DFT results

Ge-doped InAlP2 (P-4m2, 6.25% of Al sites substituted, 6.8×10²⁰ cm⁻³), ordered alloy phase, periodic dopants in the neutral charge state, undoped r2SCAN lattice vectors, spin-orbit effects omitted by r²SCAN (remark: not checked against measurements) -> Ge-projected weight of the conduction-band edge 2.8 %, conduction band edge spin splitting (minority minus majority) 0.015 eV